[HSE06] an O vacancy with added S near the interface of amorphous Al2O3 on β-Ga2O3(-201), 1.1 Å into the amorphous Al2O3 from interface 1 (remark: one site in one model; a metastable level; the passivant doesn't stay bonded at the defect; includes a wider rearrangement of the stack; this method missed its lab check): (+4/+3) defect level above E_V of β-Ga2O3 = 2.77 eV